DFT results

crystal	symmetry	case	theory	remark	combined contribution of all selenium atoms to the net spin magnetisation [electrons]	combined contribution of all silicon atoms to the net spin magnetisation [electrons]
diamond cubic Si	Fd-3m	Se on Si's site next to a vacancy of Si, charge -1, spin 1/2, about Cs symmetry	HSE06 hybrid DFT	sensitive to the k-mesh	0.01	0.99